Computed values

Calculations on Rb5S2Cl in P212121 with HSE06, on r2SCAN+rVV10's cells yield a pressure derivative of the energy gap calculated with HSE06 of 176 meV per GPa and a dE_g/d(ln V) (HSE06) of -2.68 eV.

With HSE06, on r2SCAN+rVV10's cells, we obtain for defect chalcopyrite CdGa2Se4 in I-4 a pressure derivative of the energy gap calculated with HSE06 of 47 meV per GPa and a dE_g/d(ln V) (HSE06) of -1.93 eV.